| Crystal | System | Functional | Remark | Lower limit of log10 of the uptake-rate ratio Mo(110)/Ta₂O₅ at 250 °C | Maximum log10 ratio of uptake rates, Mo(110) over Ta₂O₅, at 250 °C (upper bound) |
|---|---|---|---|---|---|
| clean Mo(110) surface versus an a-Ta₂O₅ surface with 4.7 OH groups per nm² | initial uptake of MoCl5 after the inhibitor aniline (100 Pa; a layer with a one-molecule gap in each cell wherever it stays), precursor supplied at 10 Pa | transition-state theory on optB88-vdW//r²SCAN+rVV10 (no better than guessing on published processes) | r2SCAN+rVV10 missed its lab check on sticking probabilities; first steps on ideal surfaces, not a film's selectivity; one patch of a glass that a learned potential made; the limits are for a further step that takes 1 s or no time; the slab has a lower form; this approach missed its lab check on selectivity; uptake on Mo(110) may be too high; uptake on Ta2O5 may be too low | 1.0 | 2.2 |